Computed values

gaseous Co(C2H4)⁻, triplet, anion of: (ethylene)cobalt by ωB97X-D3(BJ) (remark: a ground state's spin is unsure) → center-to-ligand Co-C separation 2.022 Å
gas-phase silyl-transfer TS leading from the reactants Co(CH2CHCH2)(CO)3 and SiH2Cl2 to the products Co(SiHCl2)(CO)3 and CH3CHCH2, singlet path by ωB97X-D3(BJ) → interatomic distance R(Co-C) of the cleaving bond 2.11 Å, bond order (Mayer) of the Co–C bond undergoing cleavage 0.78, interatomic distance R(H-Si) of the cleaving bond 2.48 Å, bond order (Mayer) of the H–Si bond undergoing cleavage 0.05, r(Co–Si) for the bond being formed 2.23 Å, Mayer bond order (MBO) of the Co–Si bond being formed 0.86
the transition state of the gas-phase protolysis CoCp(CO)2 + CH3OH → Co(CH3O)(CO)2 + CpH, triplet path by ωB97X-D3(BJ) → interatomic distance R(Co-C) of the cleaving bond 2.24 Å, bond order (Mayer) of the Co–C bond undergoing cleavage 0.60, interatomic distance R(H-O) of the cleaving bond 1.50 Å, bond order (Mayer) of the H–O bond undergoing cleavage 0.21, r(Co–O) for the bond being formed 1.96 Å, Mayer bond order (MBO) of the Co–O bond being formed 0.52
gaseous Co(CO)2(NO)⁺, doublet, cation of: dicarbonyl(nitrosyl)cobalt by ωB97X-D3(BJ) → center-to-ligand Co-C separation 1.969 Å, Co–N distance 1.797 Å, angle between two Co–C bonds 103 degrees, C-Co-N bond angle (min.) 128 degrees, widest angle at cobalt between Co–C and Co–N bonds 129 degrees
gaseous Co(CO)2(NO)(NCMe), NCMe: acetonitrile by PBE0-D3(BJ) → Co-C bond length (central atom to ligand) 1.802 Å, minimum Co-N distance from the central atom to a ligand 1.682 Å, longest cobalt-nitrogen distance from centre to ligand 1.956 Å, partial charge on the central Co from IAO population analysis 0.75 e, atoms-in-molecules (AIM) charge of the central Co atom 0.81 e
metathesis reaction Co(CH2CHCH2)(CO)3 + Zn(C2H5)2 → Co(C2H5)(CO)3 + Zn(CH2CHCH2)(C2H5) in the gas phase by ωB97X-D3(BJ) → length of the reacting Co–C bond in the first reactant 1.99 Å, MBO of the reacting Co–C bond in reactant 1 1.93, atomic charge of Co in the first reactant from Hirshfeld population analysis -0.02 e, d(Zn–C) of the reacting bond in the second reactant 1.96 Å, Zn–C Mayer bond order in the second reactant (reacting bond) 0.97, zinc partial charge in reactant 2 (Hirshfeld scheme) 0.48 e